Calculated properties

| Crystal | System | Functional | Remark | Minimum C-W distance between adsorbate C and surface W [Å] | Minimum Al-W distance between adsorbate Al and surface W [Å] | Minimum H-W distance between adsorbate H and surface W [Å] | Largest Δr(Al–C) upon adsorption [Å] | Largest Δr(C–H) upon adsorption [Å] | Largest Δr(C–C) upon adsorption [Å] |
|---|---|---|---|---|---|---|---|---|---|
| AlEt3 adsorbed on bare W(110) | 0.88 intact molecules per nm² | r²SCAN+rVV10 | at best metastable, as a reacted form is lower in r2SCAN+rVV10 | 2.44 | 2.63 | 2.15 | 0.194 | 0.033 | -0.013 |